Simulation summary

cubic Sr7CaTi8O24 (space group Pm-3m)
functional: DFT (r2SCAN)
remark: has imaginary modes; without LO-TO splitting
top zone-centre optical mode: 849 cm^-1

CaAl2SiO6 (space group C2)
functional: DFT (r2SCAN)
remark: without LO-TO splitting
top zone-centre optical mode: 1008 cm^-1

CaPb5Br12 (space group C2/m)
functional: r2SCAN+rVV10
remark: has imaginary modes; without LO-TO splitting
top zone-centre optical mode: 198 cm^-1

ikunolite (Bi4S3)
functional: r2SCAN+rVV10
remark: without LO-TO splitting
top zone-centre optical mode: 242 cm^-1

Li2SO4·H2O (space group P21)
functional: DFT (r2SCAN)
remark: without LO-TO splitting
top zone-centre optical mode: 3645 cm^-1

orthorhombic Mg2PN3 (space group Cmc2_1)
functional: DFT (r2SCAN)
remark: without LO-TO splitting
top zone-centre optical mode: 1002 cm^-1

monoclinic Ca2MgSbO6 (space group P2_1/c)
functional: DFT (r2SCAN)
remark: without LO-TO splitting
top zone-centre optical mode: 698 cm^-1

orthorhombic lanthanum dititanate (space group Cmc2_1)
functional: DFT (r2SCAN)
remark: has imaginary modes; without LO-TO splitting
top zone-centre optical mode: 815 cm^-1

Mg2NiH4 (space group C2/c)
functional: DFT (r2SCAN)
remark: without LO-TO splitting
top zone-centre optical mode: 1816 cm^-1

monoclinic CuCoTeO6 (space group Pc)
functional: r2SCAN+U
remark: without LO-TO splitting
top zone-centre optical mode: 759 cm^-1

triclinic BaAg2SnTe3S (space group P1)
functional: r2SCAN+rVV10
remark: without LO-TO splitting
top zone-centre optical mode: 325 cm^-1

tetragonal bismuth oxysulphide (space group I4/mmm)
functional: DFT (r2SCAN)
remark: has imaginary modes; without LO-TO splitting
top zone-centre optical mode: 457 cm^-1